When BH3 adsorbed on Ru(0001), with a full layer of H in fcc hollows (coverage 0.99 per nm², intact) is calculated with r2SCAN+rVV10 (remark: not checked against measurements; counts from the monomer, though the vapour can be largely dimers; a bond of the surface opens), the adsorption energy (negative if bound) is -1.66 eV.
We ran ωB97M-V//r2SCAN+rVV10 on H2O on the clean TiO2-terminated tetragonal SrTiO3(001) surface (coverage 0.83 per nm², intact) (remark: the real surface's reconstruction is left out) and found that its adsorption energy (negative if bound) is -1.02 eV.
We ran r2SCAN+rVV10//rev-vdW-DF2 on the AlH(CH3)2/NiAl(110) adsorption system (Al/Ni-terminated, 8.5 CO/nm² preadsorbed) (0.94 nm² cell) (remark: the same calculation in rev-vdW-DF2 missed its lab check on clean surfaces) and found that its adsorption energy (negative if bound) is -1.02 eV.
We ran r2SCAN+rVV10//rev-vdW-DF2 on SiH2F2 adsorbed on Ir(211) (remark: the same calculation in rev-vdW-DF2 missed its lab check; some starts fell apart, so it may be short-lived) and found that its adsorption energy (negative if bound) is -0.45 eV and its formation energy (against HF(g), SiH4(g) and H2(g)) is -3.05 eV.
When acetone adsorbed on hydroxylated α-Al2O3(0001), with 15.3 bridging OH per nm² (coverage 0.73 per nm², intact) is calculated with rev-vdW-DF2//r2SCAN+rVV10 (remark: not checked against measurements), the adsorption energy (negative if bound) is -0.57 eV.
When H2O adsorbed on Al-terminated RuAl(100) precovered with 20.5 O per nm² (1.07 nm² cell) is calculated with r2SCAN+rVV10//rev-vdW-DF2 (remark: the same calculation in rev-vdW-DF2 missed its lab check on clean surfaces; the surface itself rearranges; the layer has a lower arrangement that the search missed; may include a further rebuilding of the surface), the adsorption energy (negative if bound) is -1.45 eV and the change in adsorption energy from the clean surface (positive if weaker) is -0.76 eV.
When O3 adsorbed on fluorinated monoclinic HfO2(-111), with 18.3 F per nm² (coverage 0.76 per nm², intact) is calculated with HSE06-D3//r2SCAN+rVV10 (remark: not checked against measurements; the surface is metastable, as it has a lower form), the adsorption energy (negative if bound) is -0.30 eV.
We ran RPBE//rev-vdW-DF2 on Rh(CH2CHCH2)3 adsorbed on Rh(111) with a precoverage of 5.7 CO nm⁻² (1.57 nm² cell) (remark: the same calculation in rev-vdW-DF2 missed its lab check on clean surfaces) and found that its adsorption energy (negative if bound) is -0.35 eV.
When MoCl5 adsorbed on Mo(110) precovered with 5.3 NH per nm² (1.12 nm² cell) is calculated with rev-vdW-DF2 (remark: this method missed its lab check on clean surfaces; the layer rearranges into a higher form than its reference, and a lower one may exist; an adsorbed state may be short-lived; it may split as it lands), the adsorption energy (negative if bound) is -6.00 eV and the change in adsorption energy from the clean surface (positive if weaker) is 0.33 eV.
We ran optB88-vdW//rev-vdW-DF2 on TiBr4 on the silicon-terminated (021) surface of C49-phase TiSi2 (lattice parameters a < c < b) (remark: the same calculation in rev-vdW-DF2 missed its lab check; some starts fell apart, so it may be short-lived) and found that its adsorption energy (negative if bound) is -0.66 eV and its formation energy (against Ti(s), HBr(g) and H2(g)) is -5.82 eV.
When SiHCl3(ads) on bare monoclinic-phase ZrO2(-111) (coverage 0.75 per nm², intact) is calculated with ωB97M-V//r2SCAN+rVV10 (remark: not checked against measurements; at best metastable, as a reacted form is lower in r2SCAN+rVV10), the adsorption energy (negative if bound) is -1.59 eV.
We ran rev-vdW-DF2 on C2H6 adsorbed on N/Ti-terminated TiN(100) (remark: this method missed its lab check) and found that its adsorption energy (negative if bound) is -0.26 eV and its formation energy (against CH4(g) and H2(g)) is 0.46 eV.